[r2SCAN on HSE06 geometries] bixbyite In2O3 (Ia-3), point defect Bi_In, charge +1, spin 1/2, on the In site with 6 O at a mean 2.19 Å, about C2 symmetry, nucleus: Bi with 6 O at 2.17 to 2.25 Å, part of the defect and with the most spin (remark: the isotropic part lacks core polarization): ²⁰⁹Bi isotropic hyperfine parameter a = 24702 MHz, b for ²⁰⁹Bi (A∥ = a + 2b) = 8.84 MHz
[DD-PBE0 on HSE06 geometries] anatase TiO2, point defect Bi_Ti, charge 0, spin 1/2, about D2d symmetry, nucleus: Bi with 6 O at 2.11 to 2.18 Å, part of the defect and with the most spin (remark: this charge is never the stable one; the isotropic part lacks core polarization): ²⁰⁹Bi isotropic hyperfine parameter a = 27530 MHz, b for ²⁰⁹Bi (A∥ = a + 2b) = -8.00 MHz
[PBEsol on HSE06 geometries] diamond cubic Si, Bi_Si-V_Si complex, charge 0, spin 1/2, about Cs symmetry, nucleus: Bi with 3 Si at 2.71 Å, part of the defect, 3.35 Å from the atom with the most spin (remark: the ground state is unsure; may be spin-contaminated; the isotropic part lacks core polarization): ²⁰⁹Bi isotropic hyperfine parameter a = 383 MHz, b for ²⁰⁹Bi (A∥ = a + 2b) = 7.79 MHz
[r2SCAN on HSE06 geometries] A-La2O3, point defect Bi_La, charge +1, spin 1/2, about C3v symmetry, nucleus: Bi with 4 O at 2.13 to 2.14 Å, part of the defect, 2.13 Å from the atom with the most spin (remark: this charge is never the stable one; the isotropic part lacks core polarization): ²⁰⁹Bi isotropic hyperfine parameter a = 15436 MHz, b for ²⁰⁹Bi (A∥ = a + 2b) = 128 MHz